Simulation summary

- Ni$_{2}$Fe(001) surface [Cmcm], d$_{slab}$ = 3.5 Å: HSE06 hybrid DFT (remark: doubtful: the cells may be in different spin or electronic states, so their differences needn't come from the stated change) total magnetic moment per atom 1.7 μB/atom